Calculated properties

The (010) surface of KSnH in P21/m (11.4 Å film) was studied in HLE16, where its VBM depth below vacuum equals 3.29 eV.

Within HSEsol, a (100) slab of tetragonal GeSi3 in P-4m2, No. 115 (d_slab = 5.8 Å, hydrogen termination) is found to have a VBM depth below vacuum of 5.16 eV.

Within PBEsol+D3(BJ), an isolated sheet of triclinic HgHI in P1, No. 1 (2 layers thick) is found to have a VBM depth below vacuum of 5.93 eV.

Within LDA, an isolated sheet of monoclinic CoI3 in C2/m, No. 12 (1L) is found to have a VBM depth below vacuum of 5.56 eV.

Within HSEsol, a (001) slab of monoclinic indium tantalate (InTaO4) in C2/m, No. 12 (thickness t = 13.2 Å) is found to have a VBM depth below vacuum of 9.47 eV.

Within PBEsol, a (100) slab of tetragonal B5N4P in I-4, No. 82 (thickness t = 6.0 Å) is found to have a VBM depth below vacuum of 5.24 eV.

Within WC, the (11-20) surface of Ba2BiI in R-3m (12.6 Å film) is found to have a VBM depth below vacuum of 3.26 eV.

Within HSEsol, a (010) slab of orthorhombic Ca2VO4 in Pbam, No. 55 (thickness t = 13.7 Å) is found to have a VBM depth below vacuum of 4.24 eV.

Within r2SCAN, a (11-20) slab of trigonal TaTi2O6 in P-31m, No. 162 (thickness t = 9.9 Å) is found to have a VBM depth below vacuum of 4.34 eV.

Within LDA, a (10-11) slab of trigonal SrRu2O6 in P-31m, No. 162 (thickness t = 6.8 Å) is found to have a VBM depth below vacuum of 4.67 eV.

A (11-20) slab of rhombohedral CdAlAsSe in R3m, No. 160 (thickness t = 8.2 Å) was studied in TASK, where its VBM depth below vacuum equals 5.87 eV.

Within AM05, the (010) surface of MgZn2O3 in Pmn21 (9.6 Å film) is found to have a VBM depth below vacuum of 4.86 eV.